Computed values

Ge2Si3C5 (P3m1, #156) by PET-OMat-S (machine-learned potential) -> V/N 11 A^3/atom
WMo3O12, ultrathin sheet, +1% biaxial strain in its plane by HSE06@PBE -> theoretical band gap Eg 3.3 eV
BaSrZr2O6 (P4/mmm, #123), P4/mmm order with 33% unlike pairs by HSE06@PBE -> theoretical band gap Eg 5.1 eV
PbCdF4 (P4/mmm, #123) by GGA-PBE -> frequency of the lowest Γ-point optical mode (negative values denote imaginary frequencies) 74.29 cm^-1
Pb2ZnN2 (I4/mmm, #139), at 2.5 GPa by HSE06 -> theoretical band gap Eg 0.0 eV
tantalum mononitride (TaN) (F-43m, #216), on the lattice of HfN by GGA-PBEsol -> near-Fermi-level density of states (DOS, window half-width ≈ 0.2 eV) 0.699 states/eV per atom, Fermi velocity averaged over the Fermi surface 3.679 10⁵ m/s
InAlSb2 (P3m1), -1% biaxial strain in the (0001) plane by GGA-PBEsol (remark: without LO-TO splitting) -> highest-frequency Γ mode without LO–TO splitting 308 cm^-1
Al2Se3 (R3), +1.5% biaxial strain in the (0001) plane by GGA-PBEsol -> theoretical band gap Eg 0.9 eV; vs expt.: unstrained Al2Se3 (wurtzite, P63mc): band gap 3.1 eV (298 K)